At the DFT-PBEsol level, AlIn3As4 strained by +2% and capped with InAs, cation layer first shows a barrier layer strain (absolute value) of 0.274 %.
At the DFT-PBEsol level, GaInAs2 strained by +0% and capped with In4P3As, cation layer first shows a barrier layer strain (absolute value) of 0.957 %.
According to DFT-PBEsol, GaIn3As4 strained by +0% and capped with CdSe, cation layer first has a barrier layer strain (absolute value) of 1.67 %.
At the DFT-PBEsol level, GaAs strained by −0.9% and capped with GaIn3P4, cation layer first shows a barrier layer strain (absolute value) of 2.76 %.
At the DFT-PBEsol level, GaAs on −1.5%-strained Ga3InAs3Sb (anion first, with Al–P pairs) shows a barrier layer strain (absolute value) of 2.30 %.
At the DFT-PBEsol level, the germanium-on-GaInAs2 stack (cation-first sequence, GaInAs2 strain: −1%) shows a barrier layer strain (absolute value) of 2.46 %.
According to DFT-PBEsol, GaInAs2 strained by −1% and capped with AlGaAs2, cation layer first has a barrier layer strain (absolute value) of 2.60 %.
At the DFT-PBEsol level, AlGa3Sb4 strained by +0% and capped with Al3InAsSb3, cation layer first shows a barrier layer strain (absolute value) of 0.117 %.